DFT results

(101̄0) Nb₂RhAl₃ surface [P6₃/mmc, #194], 9.0 Å film; r²SCAN+SOC; density of electronic states g(E) within roughly 0.2 eV on either side of the Fermi level 0.471 states/eV per atom
(100) Zr₂TiGa₂ surface [P4/mbm, #127], 10.5 Å film; hybrid DFT (HSE06); density of electronic states g(E) within roughly 0.2 eV on either side of the Fermi level 0.431 states/eV per atom; degree of spin polarisation around EF 11.25 %; largest local spin magnetic moment μ_spin 1.337 Bohr magnetons
(101̄0) YbNiAl surface [P6̄2m, #189], 17.1 Å film; hybrid DFT (HSE06) (remark: doubtful); density of electronic states g(E) within roughly 0.2 eV on either side of the Fermi level 0.465 states/eV per atom
(010) La₃Ga₃Ge surface [Imm2, #44], 8.8 Å film; DFT (r2SCAN); density of electronic states g(E) within roughly 0.2 eV on either side of the Fermi level 0.778 states/eV per atom
(010) BaZnInGa₂ surface [Imm2, #44], 11.3 Å film; hybrid DFT (HSE06) (remark: doubtful); density of electronic states g(E) within roughly 0.2 eV on either side of the Fermi level 0.413 states/eV per atom
TiVSn2S8 [P2/m], sheet, 2 layers; TM; density of electronic states g(E) within roughly 0.2 eV on either side of the Fermi level 0.262 states/eV per atom; degree of spin polarisation around EF 78.57 %; largest local spin magnetic moment μ_spin 0.943 Bohr magnetons
(112̄0) V₄AuSiC₂ surface [P6̄m2, #187], 7.3 Å film; DFT (PBEsol); density of electronic states g(E) within roughly 0.2 eV on either side of the Fermi level 0.893 states/eV per atom
La3Ti2N6 [I4/mmm], (101) surface, 11.6 Å film; r²SCAN+SOC; density of electronic states g(E) within roughly 0.2 eV on either side of the Fermi level 0.357 states/eV per atom
(110) La₂IrPd surface [Fm3̄m, #225], 10.1 Å film; r²SCAN+SOC (remark: doubtful); density of electronic states g(E) within roughly 0.2 eV on either side of the Fermi level 0.577 states/eV per atom
(112̄0) SrRuNiO₆ surface [P312, #149], 10.0 Å film; DFT (LDA) (remark: doubtful); density of electronic states g(E) within roughly 0.2 eV on either side of the Fermi level 0.504 states/eV per atom; degree of spin polarisation around EF -44.58 %; largest local spin magnetic moment μ_spin 0.773 Bohr magnetons
Sr₂Ni₃, (100)-oriented slab, about 8 Å thick; hybrid DFT (HSE06) (remark: doubtful: the cells may be in different spin or electronic states, so their differences needn't come from the stated change); density of electronic states g(E) within roughly 0.2 eV on either side of the Fermi level 0.723 states/eV per atom
NiAu₈ [I4/mmm, #139]; LDA (VWN); density of electronic states g(E) within roughly 0.2 eV on either side of the Fermi level 0.380 states/eV per atom
CaBe2Ge2-type SrPd₂Sb₂; DFT (PBEsol); density of electronic states g(E) within roughly 0.2 eV on either side of the Fermi level 0.459 states/eV per atom
RhNiP [P4/nmm, #129]; HISS; density of electronic states g(E) within roughly 0.2 eV on either side of the Fermi level 0.082 states/eV per atom
(100) Sr₂Ag₂Ga surface [C2/c, #15], 20.0 Å film; r²SCAN+SOC; density of electronic states g(E) within roughly 0.2 eV on either side of the Fermi level 0.558 states/eV per atom
(100) WMoCr surface [P4/nmm, #129], 6.1 Å film; hybrid DFT (HSE06); density of electronic states g(E) within roughly 0.2 eV on either side of the Fermi level 0.580 states/eV per atom